Q: What does PBE0-D3(BJ) on r²SCAN+rVV10 geometries give for one triplet O2 molecule in amorphous Al2O3 network (remark: not checked against measurements; a learned potential made the glass; the search can miss sites where the gas takes an electron or reacts)?
A: The dissolution energy at the most favourable site (referenced to the free gas, negative for binding, 5-cell median) is 0.72 eV.

Q: What does PBE0-D3(BJ) on r²SCAN+rVV10 geometries give for one CH4 molecule in amorphous GeSe2 (remark: not checked against measurements; a learned potential made the glass; in some cells counted from a lower form of the glass)?
A: The dissolution energy at the most favourable site (referenced to the free gas, negative for binding, 5-cell median) is -0.30 eV.

Task: estimate the PBE0-D3(BJ) on r²SCAN+rVV10 geometries result for one N2 molecule in amorphous Ga2O3 (remark: not checked against measurements; a learned potential made the glass).
Answer: dissolution energy at the most favourable site (referenced to the free gas, negative for binding, 5-cell median) 0.93 eV

Task: estimate the PBE0-D3(BJ) on r²SCAN+rVV10 geometries result for one NH3 molecule in amorphous Si30B8O72 (borosilicate glass, 4 B : 15 Si) (remark: not checked against measurements; the glass is a bond-switching model).
Answer: dissolution energy at the most favourable site (referenced to the free gas, negative for binding, 5-cell median) -1.06 eV